DFT results

With r²SCAN, averaged at 300 K, we obtain for Na2ZrTeO6 (P21/c) an average hole effective mass of 4.18 m_e.

Calculations on Bi3O2SCl3 (P4mm) with r²SCAN+rVV10, averaged at 300 K yield an average hole effective mass of 0.20 m_e.

Calculations on LuI3 (P63/mmc) with r²SCAN+D4, averaged at 300 K yield an average hole effective mass of 1.12 m_e.

Calculations on HgAs2O6 (P-31m) with r²SCAN, averaged at 300 K yield an average hole effective mass of 1.05 m_e.

Calculations on Tl2BaSe2 (R-3m) with r²SCAN+rVV10, averaged at 300 K yield an average hole effective mass of 0.40 m_e.

With r²SCAN, averaged at 300 K, we obtain for Li4HfTiN4 (P2/m) an average hole effective mass of 0.56 m_e.

Calculations on PbS (Immm) with r²SCAN, averaged at 300 K yield an average hole effective mass of 0.41 m_e. Experiment gives PbS (halite, Fm-3m) a hole mass of 0.1 m_e (density-of-states).

Calculations on sulvanite-type Cu3TaTe4 with r²SCAN+rVV10, averaged at 300 K yield an average hole effective mass of 0.56 m_e.

Calculations on CuSe2Br (P21/c) with r²SCAN+rVV10, averaged at 300 K yield an average hole effective mass of 1.60 m_e.

With r²SCAN, averaged at 300 K, we obtain for MnCr2Se4 (C2/m) an average hole effective mass of 0.77 m_e.

Calculations on Mg6SbPN2 (P4/mmm) with a calculation of effective masses (r²SCAN on HSE06's structure, without spin-orbit coupling) yield an average hole effective mass of 0.42 m_e, a conduction-band density of states effective mass of 0.65 m_e, a minimum directional electron effective mass of 0.28 m_e, a largest principal value of the conduction-band effective mass tensor of 0.32 m_e, a splitting between the lowest and next conduction bands at the conduction band minimum of 1.26 eV and a density of states effective mass of holes mdh of 0.98 m_e.

Calculations on LiMnSb (F-43m) with r²SCAN, averaged at 300 K yield an average hole effective mass of 1.27 m_e.